Computed values

DFT (PBEsol) gives monoclinic Ba2BiTaO6 (+2% [100] uniaxial strain, lateral dimensions fixed) a lowest optical phonon at the zone centre (negative if imaginary) of 38.98 cm⁻¹, a mean electronic relative permittivity of 5.700 and a long-wavelength refractive index (mean over directions) of 2.388. MACE-MPA-0 (machine-learned potential) predicts that Al3NO7 [R3m, #160] has a lowest optical phonon at the zone centre (negative if imaginary) of -78.24 cm⁻¹. SevenNet-0 (machine-learned potential) gives V4CrSi3 [I4/mcm, #140] a lowest optical phonon at the zone centre (negative if imaginary) of 95.84 cm⁻¹. PET-MAD-S 1.6 (machine-learned potential) predicts that BaCdZn2 [R3m] has a lowest optical phonon at the zone centre (negative if imaginary) of 55.03 cm⁻¹. MACE-MPA-0 (machine-learned potential) predicts that ZnGaAlSe4 [I-4, #82] has a lowest optical phonon at the zone centre (negative if imaginary) of 75.47 cm⁻¹. PET-OMat-S (machine-learned potential) gives CaPtAl2 [Cmcm] a lowest optical phonon at the zone centre (negative if imaginary) of 84.89 cm⁻¹. HSE06 hybrid DFT predicts that HfMo2 [Fd-3m] has a lowest optical phonon at the zone centre (negative if imaginary) of 146.2 cm⁻¹. PET-OMat-S (machine-learned potential) predicts that Al2CrTeO8 [Cmmm, #65] has a lowest optical phonon at the zone centre (negative if imaginary) of 118.8 cm⁻¹. r2SCAN meta-GGA gives Mg2CdZnO4 [P3m1, #156] ((0001) biaxial strain, ε_∥ = +2.4%, ε_⊥ = 0) a lowest optical phonon at the zone centre (negative if imaginary) of 57.62 cm⁻¹. Stillinger-Weber (force field) predicts that ordered CdSe0.125Te0.875 [Pmm2, #25] has a lowest optical phonon at the zone centre (negative if imaginary) of 49.91 cm⁻¹. SevenNet-l3i5 (machine-learned potential) predicts that Ta2Cu2C [R-3m] has a lowest optical phonon at the zone centre (negative if imaginary) of 81.04 cm⁻¹. PET-OMat-S (machine-learned potential) predicts that Hf3Zr3CoSb2 [P-62m, #189] has a lowest optical phonon at the zone centre (negative if imaginary) of 82.51 cm⁻¹. DFT (PBEsol) predicts that Cs2NaSbO4 [I-4, #82] has a lowest optical phonon at the zone centre (negative if imaginary) of 30.29 cm⁻¹, a mean electronic relative permittivity of 3.055, a long-wavelength refractive index (mean over directions) of 1.748 and a birefringence (extraordinary less ordinary index) of -0.018. DFT-LDA gives CdGeTe [P3m1, #156] a lowest optical phonon at the zone centre (negative if imaginary) of 83.11 cm⁻¹. PET-OMat-S (machine-learned potential) predicts that Pd2AgSn [P4/mmm, #123] has a lowest optical phonon at the zone centre (negative if imaginary) of 82.55 cm⁻¹. BEEF-vdW predicts that CoCuIn [I4mm, #107] has a lowest optical phonon at the zone centre (negative if imaginary) of 143.8 cm⁻¹.